At the hybrid DFT (HSE06) level, YbPdO3 (Cmcm) shows a theoretical energy gap of 0.96 eV.

At the DFT (r2SCAN) level, Au5MgY4 (P4/mmm) shows a mean Y Bader volume of 15.4 Å^3, a mean Mg Bader volume of 6.5 Å^3 and a mean Au Bader volume of 30.5 Å^3.

At the DFT (r2SCAN) level, CuAcAsH (P3m1) shows a magnitude of e²qQ/h at the H site of 0.0052 MHz and a highest H NQR frequency of 0.0039 MHz.

At the r2SCAN+rVV10 level, Se2S (C2) shows an elastic shear modulus of 10.1 GPa, a Young modulus of 25.9 GPa, a Poisson's ratio ν of 0.28, a crystal density of 4.04 g cm⁻³, a bulk modulus B of 13.4 GPa and a universal anisotropy of 9.0.

According to r2SCAN+rVV10, Bi3SnAu3 (R-3) has a mean Au Bader volume of 25.1 Å^3, a mean Sn Bader volume of 22.4 Å^3 and a mean Bi Bader volume of 28.3 Å^3.

At the DFT (r2SCAN) level, La2Ge9 (Pmmn) shows a NN Ge–Ge separation of 2.47 angstrom and a dNN(La–Ge) of 3.07 angstrom.

At the DFT (r2SCAN) level, AlGa4Ir (I4/mcm) shows a K0 of 111 GPa.

At the DFT (r2SCAN) level, TaNiIr (C2/m) shows a tantalum electric field gradient (Vzz) of -4.78 ×10²¹ V/m², a (Vxx − Vyy)/Vzz at the Ta site of 0.14, a magnitude of e²qQ/h at the Ta site of 366 MHz and a highest Ta NQR frequency of 78.3 MHz.

At the r2SCAN+rVV10 level, ZnCd2MgSe4 (I-4) shows an elastic shear modulus of 18.0 GPa, a Young modulus of 48.8 GPa, a Poisson's ratio ν of 0.35, a crystal density of 5.00 g cm⁻³, a bulk modulus B of 56.1 GPa and a universal anisotropy of 1.1.

According to DFT (r2SCAN), Ni2PdPt5 (P1) has a theoretical energy gap of 0.00 eV.

According to r2SCAN+rVV10, HoTbNCl3 (C2/m) has a dNN(Ho–N) of 2.21 angstrom, a dNN(Tb–N) of 2.29 angstrom, a dNN(Ho–Cl) of 2.72 angstrom and a dNN(Tb–Cl) of 2.76 angstrom.

According to DFT (r2SCAN), Y4Fe3C5 (C2/m) has a mean atomic volume of 15.2 Å³/atom.